Computed values

According to EAM (force field), Fe3Co2Pd intermetallic (space group P4/mmm) (remark: doubtful: it relaxed to a cell whose proportions differ from the given one's by over 8%) has a volume of 11.9 Å³ per atom. In the lab, CaWO4 (I41/a) shows a formation enthalpy of -392.5 kcal/mol (298 K). According to r2SCAN, CaWO4 (space group P2/c) has an energy of formation of -2.85 eV per atom. At the PBEsol level, Mg4Au5Cu intermetallic (space group P4/mmm) shows an energy of formation of -0.49 eV per atom. At the vdW-DF-C09 level, substitutional lead on the tin site in Ni2AuSn intermetallic (space group I4/mmm) (substituted fraction x = 1/8) (remark: doubtful: it includes the strain energy of another functional's geometry) shows a substitution energy of 1.06 eV. At the PBEsol level, Nb5Ru3 intermetallic (space group P4/mmm) shows a density of states within about 0.4 eV of the Fermi level of 1.104 states/eV per atom. At the r2SCAN+SOC level, substitutional tin on the zirconium site (next to 2 C and 4 N) in Hf3Zr3CN3 (space group P1) (substituted fraction x = 1/9) shows a density of states within about 0.4 eV of the Fermi level of 0.448 states/eV per atom. According to PET-OMat-S (machine-learned potential), the (001) surface of V3WCr (space group C2/m) (5.8 Å film) has a surface energy of 2.85 J/m². According to MACE-MPA-0 (machine-learned potential), BaPt2Ga2 intermetallic (space group P4/nmm) has an energy of formation of -0.81 eV per atom. At the r2SCAN+D3(BJ)-ATM level, neutral hydrogen in an interstitial position in Cd7S6Se (space group R3m) (42 atoms per supercell, pure elements as reference) (remark: doubtful: it includes the strain energy of another functional's geometry) shows a defect formation energy of 1.89 eV. According to optB88-vdW, Nb3WSi2C6 (space group P3m1) has a density of states within about 0.4 eV of the Fermi level of 0.457 states/eV per atom. At the LDA level, a (001)-oriented film of Au2Cu3Al2 intermetallic (thickness ≈ 13 Å, indices referred to the ordered cell) shows a density of states within about 0.2 eV of the Fermi level of 0.372 states/eV per atom. According to r2SCAN, CoAg2Cu (space group Cm) has a lattice constant a of 4.715 Å, a lattice constant b of 2.730 Å and a lattice constant c of 9.127 Å. At the HISS+SOC level, a (100) film of Pd2ZnIn2 (about 10 Å thick (on the ordered crystal's own axes), with Tl for the outermost In) shows a work function of 4.53 eV. According to HSE06+D3(BJ), neutral tellurium on the iodine site in InTeI (space group C2/m) (supercell size: 36 atoms) has a computed widest gap near the Fermi level of 1.063 eV, a computed gap between filled and empty levels of 1.063 eV, a net spin moment of the cell of 1 μB and a largest spin moment on one atom of 0.511 μB. According to r2SCAN+rVV10, substitutional bismuth on the cobalt site in Heusler Co2MnGa (space group Fm-3m) (substituted fraction x = 1/16) has a substitution energy of 2.62 eV. At the HSEsol level, the (100) surface of SrGaN (space group P4/nmm) (3.8 Å film) (remark: doubtful: this k-mesh is coarse for a metal) shows an ionization potential of 2.75 eV. According to r2SCAN, the neutral magnesium self-interstitial in magnesium zinc sulfide (MgZn2S3) (space group P63mc) (supercell size: 36 atoms) has a largest shift of a host atom of 1.556 Å. According to r2SCAN, HfCr6P4 (space group P-6m2) has a lattice constant a of 7.026 Å and a lattice constant c of 3.159 Å. According to HSE06, Ba2MgGa7 intermetallic (space group P-4m2) has a density of states within about 0.4 eV of the Fermi level of 0.241 states/eV per atom, a shear modulus (Hill average) of 32.30 GPa, a Young's modulus (Hill average) of 79.17 GPa, an elastic constant C11 of 78.95 GPa, an elastic constant C12 of 28.93 GPa and an elastic constant C13 of 33.97 GPa. According to DSH, substitutional arsenic on the magnesium site in antifluorite Mg2Ge (substituted fraction x = 1/32) (remark: doubtful) has a net spin moment of the cell of 1 μB. At the EV93 level, BaSrS2O8 (space group P-3m1) shows a mean electronic relative permittivity of 2.384 and a long-wavelength refractive index (mean over directions) of 1.544. According to PBEsol, tantalum tungsten nitride (TaWN2) (space group Cmc21) has a density of states within about 0.4 eV of the Fermi level of 0.398 states/eV per atom. At the r2SCAN level, Sn7Ge2Si5 (space group R3m) shows a lattice constant a of 4.268 Å and a lattice constant c of 73.59 Å. At the HSE12 level, MgPrGa intermetallic (space group P-62m) shows a net moment of 0.68 μB per atom.